First-principles data

PBEsol predicts that CuAl2-type AgIn2 has a DOS within ~0.4 eV of EF of 0.386 states/eV per atom.

PET-OMat-S (machine-learned potential) predicts that Y3RuAu2 in P4/mmm has a cell volume per atom of 22.1 A^3/atom.

HSE06 predicts that a (001) slab of NbRh (thickness ≈ 11 Å) has a computed band gap of 0.00 eV.

r2SCAN predicts that Ta5NbMo6 in Immm, orthorhombic has a lattice parameter a of 4.555 Å, a lattice parameter b of 6.435 Å and a lattice parameter c of 13.62 Å.

mBEEF predicts that Sn4Se3S in Cm, monoclinic has a strong-absorption onset (α = 10 μm⁻¹) of 1.198 eV, a 589 nm reflectivity of 54.95 %, a n at 589 nm of 4.754, an extinction coefficient k at 589 nm of 3.017, a n at 193 nm of 0.964 and an extinction coefficient k at 193 nm of 1.932.

r2SCAN+SOC predicts that the neutral V_Ge defect in La2AlGe2 in P4/mbm, tetragonal (30-site supercell) has a DOS within ~0.4 eV of EF of 0.486 states/eV per atom.

LDA gives InGaS2(100) surface in C2/c, monoclinic (11.7 Å thick film) an electron work function of 5.24 eV.

PBEsol gives the (100) surface of Pb4CdS5 in Immm (4.1 Å film) (remark: doubtful: the cells may differ in a second way, such as a distortion that only some of them made, so their differences needn't come from the stated change) an E_vac − E_CBM of 3.22 eV.